Simulation summary

[harmonic transition-state theory on rev-vdW-DF2] the reaction HCOOH* → CHOH* + O* on Ru(10-15) precovered with 1.8 PhEt per nm², 1.69 nm² cell, PhEt: ethylbenzene (remark: this method missed its lab check on clean surfaces' barriers; any barrier to entering the layer is left out): log10 of the reaction probability per collision from the gas (300 °C, if the layer doesn't block it) = -0.3
[harmonic transition-state theory on optB88-vdW//rev-vdW-DF2] reaction Ni(CH2CHCH2)(Cp)* → Ni(CH2CHCH2)* + (Cp)* on Ni/Si-terminated NiSi(111) precovered with 7.8 Ni per nm², supercell area of 1.16 nm² (remark: the same calculation in rev-vdW-DF2 missed its lab check on clean surfaces' barriers; only an estimate, as no saddle converged; may be too fast, as any rise to the separated fragments isn't counted): log10 of the reaction probability per collision from the gas (300 °C) = 0.0
[harmonic transition-state theory on rev-vdW-DF2] CH3CH(CH3)OH* → CH3CH(CH3)O* + H* on Rh(111) with 2.5 Me-amd per nm², 1.57 nm² cell, Me-amd: N,N'-dimethylacetamidinate (remark: this method missed its lab check on clean surfaces' barriers; any barrier to entering the layer is left out; may be too fast, as any rise to the separated fragments isn't counted): log10 of the reaction probability per collision from the gas (300 °C, if the layer doesn't block it) = -2.2
[harmonic transition-state theory on rev-vdW-DF2] elementary step Si3H8* → SiH3SiHSiH3* + H* on the F-precovered (5.1 per nm²) Si-terminated IrSi(011) surface, axes b < a < c, supercell area of 1.57 nm² (remark: this method missed its lab check on clean surfaces' barriers; any barrier to entering the layer is left out; the saddle is mainly another motion than the bond's breaking): log10 of the reaction probability per collision from the gas (300 °C, if the layer doesn't block it) = 0.0